Calculated properties

1. CsCl-type RhAl(110) under a thin melt-quenched Ru layer, layer of 32 atoms per nm², mean of 2 samples, 100 Å² surface cell: LAK + Boltzmann transport (remark: the same calculation in r2SCAN missed its lab check on pure metals; a learned potential made the layer; so thin a layer can crystallize, which makes the result depend on the cell; a wider cell would probably scatter more) degree of diffuse electron scattering, 1 - p (0 when purely specular) 0.289, resistivity size-effect coefficient per surface, Δρ × t, thick-film limit, average over current directions 8.46 μΩ cm nm, Δρ·d per surface, thick-film limit, I ∥ [001] 6.58 μΩ cm nm, Δρ·d per surface, thick-film limit, I ∥ [1-10] 10.75 μΩ cm nm